Calculated properties

Mg4SSeTe2 [R3m] by MACE-MPA-0 (machine-learned potential) → C44 12.79 GPa, Poisson's ratio ν_H in the Hill approximation 0.346, longitudinal sound velocity v_l (polycrystalline) 4.534 km/s, transverse elastic wave velocity in the polycrystal 2.200 km/s, Debye temperature from elastic constants 237.8 K
ZrWTaC3 [P3m1] by PET-OMAD-S (machine-learned potential) → C44 210.6 GPa, Poisson's ratio ν_H in the Hill approximation 0.266, longitudinal sound velocity v_l (polycrystalline) 6.477 km/s, transverse elastic wave velocity in the polycrystal 3.655 km/s, Debye temperature from elastic constants 541.3 K